1. NiPt2Fe [P4/mmm, tetragonal], +1.5% (001) biaxial strain, out-of-plane dimension fixed: DFT-LDA net magnetic moment 1.16 μB/atom
2. Co3NbGe2 [P4/mmm, tetragonal]: DFT (PBEsol) net magnetic moment 0.18 μB/atom